Computed values

crystal & space group & case & method & result \\
\hline
ordered TiSi$_{0.75}$Ge$_{0.25}$ & Fmmm, #69 & - & rev-vdW-DF2 & density of electronic states g(E) within roughly 0.4 eV on either side of the Fermi level 0.629 states/eV per atom \\
SiO$_{2}$ & P1, #1 & N replacing O (site 1 of 8), 1 out of 16 & GGA-PBE & energy of substitution 5.2 eV \\
TaSiC$_{2}$ & P6$_{3}$mc, #186 & N replacing C (3-fold site), 6.25% N substitution & GGA-PBE & unit-cell edge length a 3.206 Å; c-axis lattice parameter 11.13 Å; average distance from the dopant site to its 3 nearest neighbors 1.934 Å; relative change in volume per atom -0.624 % \\
Pt$_{3}$Al & P4/mbm, #127 & neutral Pt monovacancy (site 2 of 3), 32 atoms per supercell & r²SCAN & density of electronic states g(E) within roughly 0.4 eV on either side of the Fermi level 0.531 states/eV per atom \\